Simulation summary

HSE06+BSE predicts that KNO3 in R32 has a binding energy E_bind of the lowest momentum-direct exciton of 5.044 eV. Experimentally, LuF3 (Pnma) has a refractive index of 1.525 (at 589 nm). HSE06+BSE gives LuF3 in Pm-3m (started as Pm-3m) (remark: doubtful) a binding energy E_bind of the lowest momentum-direct exciton of 4.181 eV, an energy of the lowest optically active exciton of 5.071 eV and a n at 589 nm including e–h interaction of 1.510. HSE06+BSE predicts that CuGaC4N4 in P-43m (-0.75% uniaxial strain along [111]) has a binding energy E_bind of the lowest momentum-direct exciton of 1.704 eV, an energy of the lowest optically active exciton of 3.164 eV and a n at 589 nm including e–h interaction of 1.884. HSE06+BSE gives Li2InO2F in P-3m1 a binding energy E_bind of the lowest momentum-direct exciton of 0.624 eV and a n at 589 nm including e–h interaction of 1.913. HSE06+BSE predicts that RbHS in R3m (on the lattice of CsHS) has a binding energy E_bind of the lowest momentum-direct exciton of 0.901 eV, an energy of the lowest optically active exciton of 2.981 eV and a n at 589 nm including e–h interaction of 1.907. HSE06+BSE gives In2ZrBr6 in P-3m1 a binding energy E_bind of the lowest momentum-direct exciton of 0.647 eV and an energy of the lowest optically active exciton of 2.566 eV. In experiments on ZrO2 (phase not stated), the refractive index is 2.2 (average index). HSE06+BSE gives rutile-type ZrO2 a binding energy E_bind of the lowest momentum-direct exciton of 0.396 eV and a n at 589 nm including e–h interaction of 2.272. HSE06+BSE gives MnAlF5 in Immm a binding energy E_bind of the lowest momentum-direct exciton of 2.319 eV and a n at 589 nm including e–h interaction of 1.405. HSE06+BSE predicts that FrKCl2 in R-3m has a binding energy E_bind of the lowest momentum-direct exciton of 0.853 eV, an energy of the lowest optically active exciton of 4.941 eV and a n at 589 nm including e–h interaction of 1.733. HSE06+BSE predicts that ScAl5N6 in P31m has a binding energy E_bind of the lowest momentum-direct exciton of 0.409 eV, an energy of the lowest optically active exciton of 4.843 eV and a n at 589 nm including e–h interaction of 2.272. HSE06+BSE predicts that LiSiNO in R3m has a binding energy E_bind of the lowest momentum-direct exciton of 0.758 eV, an energy of the lowest optically active exciton of 5.551 eV and a n at 589 nm including e–h interaction of 1.899. G0W0+BSE predicts that Na3HF2 in Immm (-0.8% uniaxial strain along [001]) has a binding energy E_bind of the lowest momentum-direct exciton of 1.979 eV, an energy of the lowest optically active exciton of 7.415 eV and a n at 589 nm including e–h interaction of 1.468.